Calculated properties

compound	system	theory	remark	result
N-incorporated SiO2 on 4H-SiC(11-20)	interstitial H (charge -1; 6.8 Å into the 4H-SiC from the interface; nearest its centre are H at 0.0 Å, Si at 1.8 Å and Si at 1.8 Å) in a stack	PBEsol on HSE06 geometries	atoms' shifts narrowly missed their lab check; one small model of the interface	defect-induced initial-state Si 2p binding-energy shift averaged over 4 atoms 1.8 Å from the defect center -0.46 eV; defect-induced initial-state C 1s binding-energy shift averaged over 6 atoms 2.2 Å from the defect center -0.57 eV; defect-induced initial-state Si 2p binding-energy shift averaged over 6 atoms 3.6 Å from the defect center -0.40 eV
nitrided SiO2/Si(001)	Si dangling bond (backed by three Si) with added OH (charge 0; 0.1 Å into the Si from the interface; nearest its centre are O at 0.4 Å, H at 1.1 Å and Si at 1.3 Å) in a stack	PBEsol on HSE06 geometries	atoms' shifts narrowly missed their lab check; one small model of the interface	defect-induced initial-state Si 2p core-level shift for one atom 4.1 Å from the defect center 0.18 eV; defect-induced initial-state O 1s core-level shift for one atom 4.2 Å from the defect center 0.10 eV; defect-induced initial-state O 1s core-level shift for one atom 4.6 Å from the defect center 0.09 eV; defect-induced initial-state Si 2p binding-energy shift averaged over 2 atoms 4.7 Å from the defect center (lower-valued of 2 site types at that distance) -0.03 eV; initial-state contribution to the defect-induced Si 2p binding-energy shift ΔE_B of an individual atom 4.7 Å from the defect center (algebraically higher of 2 distinct shifts at that distance) 0.04 eV